First-principles data

Task: estimate the rev-vdW-DF2//r2SCAN+rVV10 result for the reaction [C4H9S]* + MoCp2H2 → H* + [C4H9S]MoH(C5H5)2 (MoCp2H2 = bis(cyclopentadienyl)dihydridomolybdenum) at a full inhibitor layer of butanethiol (bound by BuSH → C4H9S* + ½ H2; 6.1 per nm²), less one molecule per cell, on bare tungsten(110) (1.48 nm² cell) (remark: not checked against measurements; from a constrained structure, not a true saddle; the reference layer relaxed to a lower form; the top may be a constrained point on the way into the layer).
Answer: apparent barrier (transition state vs. separated reactants) 2.96 eV and E_a from the adsorbed state 3.42 eV

Q: What does rev-vdW-DF2//r2SCAN+rVV10 give for the reaction O-[C6H11]* + Ru(EtCp)2 → O-Ru(EtCp)* + [C6H11]EtCp* (Ru(EtCp)2 = bis(ethylcyclopentadienyl)ruthenium) at a full inhibitor layer of 3-hexyne (bound by hexyne + H* → C6H11*; 2.8 per nm²), less one molecule per cell, on wurtzite CoO(0001) with 5.7 bridging OH per nm² (a model of cobalt's native oxide) (1.40 nm² cell) (remark: not checked against measurements; a higher saddle may lie on the way; an unconfirmed saddle; this method nearly closes the oxide's gap)?
A: The apparent barrier (transition state vs. separated reactants) is 2.26 eV and the E_a from the adsorbed state is 3.08 eV.

Q: What does ωB97M-V//r2SCAN+rVV10 give for the reaction O-H* + Hf(NMe2)4 → O-Hf(NMe2)3* + HNMe2 (Hf(NMe2)4 = tetrakis(dimethylamido)hafnium) at a full inhibitor layer of pinacolborane (bound by HBpin + H* → BC6H12O2* + H2; 3.3 per nm²) on amorphous HfO2 with 6.7 OH/nm² (1.19 nm² cell) (remark: not checked against measurements; from a constrained structure, not a true saddle; one patch of a glass that a learned potential made)?
A: The apparent barrier (transition state vs. separated reactants) is 5.31 eV, the E_a from the adsorbed state is 6.07 eV and the E_TS(inhibited) − E_TS(uninhibited), each at its best site is 7.44 eV.

Task: estimate the ωB97M-V//r2SCAN+rVV10 result for the reaction O-H* + Ir(MeCp)(chd) → O-Ir(MeCp)(chd·H)* (Ir(MeCp)(chd) = (1,3-cyclohexadiene)(methylcyclopentadienyl)iridium) at a full inhibitor layer of (dimethylamino)trimethylsilane (bound by SiMe3(NMe2) + H* → SiC3H9* + C2H7N; 2.8 per nm²), less one molecule per cell, on amorphous SiO2 with 4.1 OH/nm² (1.45 nm² cell) (remark: not checked against measurements; one patch of a glass that a learned potential made; the slab has a lower form).
Answer: apparent barrier (transition state vs. separated reactants) 1.44 eV, E_a from the adsorbed state 2.25 eV, E_TS(inhibited) − E_TS(uninhibited), each at its best site 1.41 eV and ΔE_r for forming the adsorbed products from the non-interacting reactants 0.35 eV

Task: estimate the optB88-vdW//r2SCAN+rVV10 result for the reaction Mo(C6H6)* + H2 → Mo(H2)* + C6H6 on amorphous WO3 with 4.1 OH per nm² (a model of tungsten's native oxide), carrying the product of Mo(C6H6)2 → Mo(C6H6)* + C6H6 (1.46 nm² cell) (remark: not checked against measurements; a lower path may exist; one patch of a glass that a learned potential made; the precursor's own reaction is doubtful; the products lie above the transition state; the reference surface relaxed to a lower form).
Answer: apparent barrier (transition state vs. separated reactants) 0.43 eV

Task: estimate the rev-vdW-DF2//r2SCAN+rVV10 result for the reaction Ru(acac)3 → Ru(acac)2* + acac* (Ru(acac)3 = tris(acetylacetonato)ruthenium) at a full inhibitor layer of acetic acid (bound by AcOH → C2H3O2* + ½ H2; 7.6 per nm²) on bare ruthenium(0001) (1.57 nm² cell) (remark: not checked against measurements; a surface atom is drawn up, over an unknown barrier; from a constrained structure, not a true saddle).
Answer: apparent barrier (transition state vs. separated reactants) 5.37 eV, E_a from the adsorbed state 5.93 eV and E_TS(inhibited) − E_TS(uninhibited), each at its best site 8.49 eV

Task: estimate the r2SCAN+rVV10 result for the reaction HfCl4 → HfCl3* + Cl* at a full inhibitor layer of acetylacetone (enol) (bound by Hacac → C5H7O2* + ½ H2; 3.4 per nm²) on pristine (100) surface of TiN (1.78 nm² cell) (remark: not checked against measurements; from a constrained structure, not a true saddle; the top may be a constrained point on the way into the layer).
Answer: apparent barrier (transition state vs. separated reactants) 0.35 eV and E_TS(inhibited) − E_TS(uninhibited), each at its best site 2.40 eV

Task: estimate the r2SCAN+rVV10 result for the reaction Hf(MeCp)2Me2 → C14H19Hf* + H* (by C-H scission; Hf(MeCp)2Me2 = dimethylbis(methylcyclopentadienyl)hafnium) at a full inhibitor layer of butanethiol (bound by BuSH → C4H9S* + ½ H2; 6.1 per nm²) on bare copper(111) (1.48 nm² cell) (remark: not checked against measurements; a surface atom is drawn up, over an unknown barrier; from a constrained structure, not a true saddle).
Answer: apparent barrier (transition state vs. separated reactants) 3.72 eV, E_a from the adsorbed state 4.19 eV and E_TS(inhibited) − E_TS(uninhibited), each at its best site 3.61 eV

Task: estimate the r2SCAN+rVV10 result for the reaction Ru(tmm)(CO)3 → Ru(tmm)(CO)2* + CO* (Ru(tmm)(CO)3 = tricarbonyl(trimethylenemethane)ruthenium) on Mo(110), with half a layer of O in threefold hollows (2×1) (1.12 nm² cell) (remark: this method missed its lab check on barriers).
Answer: apparent barrier (transition state vs. separated reactants) -0.46 eV